r2SCAN ΔSCF on r2SCAN+rVV10 geometries predicts that a surface Mo atom (bonded to 10 Mo, and to O of the adsorbate; 0.2 Å above the adsorbate-free surface's top heavy atom; one of 2 alike) beside intact adsorbed Mo(CO)6 on bare Mo(110) (coverage 0.89 per nm²) (remark: its lab check passed, but had no case like this; partly dissociated, with a bond stretched by over 18%) has a Mo 3d5/2 core-level binding energy relative to EF (calibrated against one experimental peak) of 227.81 eV, a Mo 3d5/2 relative binding energy (substrate line set to zero) of -0.09 eV, an initial-state contribution to the Mo 3d5/2 core-level shift relative to the substrate peak of 0.07 eV and a final-state contribution to the Mo 3d5/2 core-level shift relative to the substrate peak of -0.16 eV.